Simulation summary

compound & case & functional & remark & Arrhenius activation energy of molecular desorption (250 °C) [eV] & log10 of the rate constant of molecular desorption in s⁻¹ (150 °C) & log10 of the rate constant of molecular desorption in s⁻¹ (250 °C) & log10 of the rate constant of molecular desorption in s⁻¹ (350 °C) & log10 of the rate constant of molecular desorption in s⁻¹ (450 °C) \\
\hline
methylated amorphous SiO2 with 2.8 Si-CH3/nm² and 1.4 OH/nm² (model of SiOCH) & trimethoxy(phenyl)silane adsorbed, 1.45 nm² cell & transition-state theory on optB88-vdW//r²SCAN+rVV10 & not checked against measurements; one patch of a glass that a learned potential made; the slab may have a lower form & 1.32 & 4.0 & 7.0 & 9.0 & 10.5 \\